DFT results

Cu2HgSiSSe3 (space group Cm) | DFT-PBEsol | energy of formation: -0.32 eV/atom
In5AgSeS7 (space group R3m) | TPSS (remark: doubtful: it includes the strain energy of another functional's geometry) | energy of formation: -0.53 eV/atom
HfNiSi2 (space group Pmn21) | DFT-HSE06 | energy of formation: -0.60 eV/atom
PtCoNi2Al4 (space group Amm2) | MACE-MPA-0 (machine-learned potential) | energy of formation: -0.71 eV/atom
Mg4Sn2STe5 (space group P3m1) | DFT-r2SCAN | energy of formation: -0.77 eV/atom
Lu3NbO7 (space group Pnma) | MACE-MPA-0+D3(BJ) (machine-learned potential) | energy of formation: -3.57 eV/atom
Ti4MnCu (space group P4/mmm) | RPA@r2SCAN (remark: doubtful: it includes the strain energy of another functional's geometry) | energy of formation: -0.07 eV/atom
WMo2Se4Te2 (space group P-6m2) | DFT-r2SCAN (remark: doubtful: it includes the strain energy of another functional's geometry) | energy of formation: -0.51 eV/atom